DFT results

We ran PBEsol on Fe2Cs2IBr5 (Cm, monoclinic) and found that its ΔE_f is -1.08 eV atom⁻¹.
When NiMnCaP2 (I-4m2, tetragonal) is calculated with HSE06, the theoretical band gap is 0.00 eV.
When Pt2GdSi2(100) surface (P4/nmm, tetragonal) (4.2 Å thick film) is calculated with r2SCAN, the net spin moment is 1.44 μB per atom.
When Ir2TaZr(110) surface (P4/mmm, tetragonal) (6.3 Å thick film) is calculated with r2SCAN, the mean nearest-neighbour (NN) spacing is 2.717 angstrom, the distance between the top and bottom atomic planes of the slab is 4.726 angstrom and the shortest nearest-neighbor distance is 2.608 angstrom.
We ran optPBE-vdW on Al2Ca3Si2 (Immm, orthorhombic) and found that its electronic density of states near the Fermi level (within about 0.2 eV) is 0.280 states/eV per atom.
When Ti2NbHfO8 (Cmmm, orthorhombic) is calculated with PBEsol, the volume is 11.2 A^3/atom.
When CuY3O6 (P-1, triclinic) is calculated with HSE06, the volume is 12.8 A^3/atom.
When Co substituting for Mn in CuMn2S4 (I41/amd) (1 in 8) is calculated with r2SCAN, the electronic density of states near the Fermi level (within about 0.4 eV) is 0.344 states/eV per atom, the spin polarization near E_F is 88.88 %, the M_tot per cell is 24 μB and the largest single-site spin moment (m_max) is 3.655 μB.
We ran PBEsol on a neutral v_Te center (site 6 of 8) in ZnHg4Cd3Te8 (Pm, monoclinic) (relative to the pure elements, supercell of 32 atoms) and found that its energy of formation is 1.84 eV.
We ran rVV10 on Pd4SeS7 (P3m1, trigonal) and found that its ΔE_f is -0.30 eV atom⁻¹.
We ran HISS on GaTi3(111) surface (Pm-3m, cubic) (9.2 Å thick film) and found that its electron work function is 4.32 eV.
We ran r2SCAN on ZnSc3O (P63/m, hexagonal) and found that its electronic density of states near the Fermi level (within about 0.4 eV) is 0.778 states/eV per atom.
When PtSbTe(001) surface (P213, cubic) (9.8 Å thick film) is calculated with HSE06, the theoretical band gap is 0.00 eV.
We ran vdW-DF-cx on a neutral v_Li center (site 1 of 3) in NbLi5O5 (C2/c, monoclinic) (relative to the pure elements, supercell of 44 atoms) (remark: doubtful: it includes the strain energy of another functional's geometry) and found that its energy of formation is 4.52 eV.
We ran r2SCAN+rVV10+SOC on a Zn_Au center (next to 2 Si) in Au3Ba2Si (Pmm2, orthorhombic) (1 in every 12 substituted) and found that its electronic density of states near the Fermi level (within about 0.4 eV) is 0.514 states/eV per atom.
We ran HISS on NbTlOF4 (C2, monoclinic) (remark: doubtful) and found that its electron effective mass m* is 1.67 m_e.